t-ZrO$_2$ (001) slab in vacuum (P42/nmc, 12 cation layers), indexed on a 3.6 × 3.6 × 5.2 Å cell, bare
functional: r2SCAN+rVV10
remark: not checked against measurements
longitudinal surface stress along the 5.08 Å edge of the surface cell (negative if compressive): 2.12 N/m
surface stress f$_⊥$ (perpendicular to the 5.08 Å cell edge, positive for tension): 2.12 N/m
absolute shear surface stress along the 5.08 Å lattice vector: 5.88 N/m